DFT results

Task: estimate the LDA result for tin replacing aluminum (next to 1 As and 3 Sb) in Al$_{6}$As$_{2}$PSb$_{3}$ [P31m] (1-in-18 replacement).
Answer: calculated E$_{gap}$ (HOMO-LUMO) 0.000 eV

Task: estimate the r²SCAN result for a neutral indium-on-phosphorus antisite in ordered InP$_{0.5}$As$_{0.5}$ [P-4m2] (32-atom supercell).
Answer: calculated E$_{gap}$ (HOMO-LUMO) 0.000 eV and calculated widest band gap in the vicinity of the Fermi level 0.238 eV

Task: estimate the PW91 result for MgHg$_{2}$SeTe$_{2}$ [P3m1].
Answer: calculated E$_{gap}$ (HOMO-LUMO) 0.000 eV

Task: estimate the HSE06@PBE result for a neutral missing tantalum atom (site 1 of 2) in NaLiTa$_{2}$O$_{6}$ (sodium lithium tantalum oxide) [R3] (40-atom supercell).
Answer: calculated E$_{gap}$ (HOMO-LUMO) 2.867 eV, net spin magnetic moment per cell 1 μ_B and largest local spin magnetic moment μ$_{spin}$ 0.214 μ_B

Q: What does LDA give for a neutral titanium-on-platinum antisite (next to 1 Ge, 3 Si and 4 Ti) in Ti$_{2}$Pt$_{2}$GeSi [R3m] (24-atom supercell) (remark: doubtful: the moment doesn't fit the electron count, so bands are partly filled on this k-mesh)?
A: The calculated E$_{gap}$ (HOMO-LUMO) is 0.000 eV.

Q: What does GGA-PBE give for chlorine replacing selenium in PbSnSSe [Pmm2] (1-in-8 replacement)?
A: The calculated E$_{gap}$ (HOMO-LUMO) is 0.000 eV.

Q: What does GGA-PBEsol give for bismuth replacing germanium (site 9 of 9) in ordered Ge$_{0.75}$Si$_{0.25}$ [Cm] (1-in-27 replacement)?
A: The calculated E$_{gap}$ (HOMO-LUMO) is 0.000 eV.

Q: What does PBE+D3(BJ) give for a neutral S vacancy (site 2 of 3) in Zr2S3Se [P3m1] (24-atom cell) (remark: doubtful: the moment doesn't fit the electron count, so bands are partly filled on this k-mesh)?
A: The calculated E$_{gap}$ (HOMO-LUMO) is 0.000 eV.

Q: What does GGA-PBE give for a neutral missing germanium atom (site 5 of 6) in Ge$_{6}$Si [C2/m] (42-atom supercell)?
A: The calculated E$_{gap}$ (HOMO-LUMO) is 0.000 eV.

Q: What does r2SCAN+rVV10 give for Zr$_{3}$Te$_{2}$S [R32]?
A: The calculated E$_{gap}$ (HOMO-LUMO) is 0.000 eV.

Task: estimate the LDA result for lead replacing aluminum (site 1 of 2) in InGaAlAs$_{3}$ (indium gallium aluminum arsenide) [Pm] (1-in-4 replacement).
Answer: calculated E$_{gap}$ (HOMO-LUMO) 0.000 eV

Task: estimate the PBE0 result for gold replacing magnesium (site 2 of 2) in MgTiGeO$_{5}$ [Amm2] (1-in-6 replacement).
Answer: calculated E$_{gap}$ (HOMO-LUMO) 2.624 eV, net spin magnetic moment per cell 1 μ_B and largest local spin magnetic moment μ$_{spin}$ 0.492 μ_B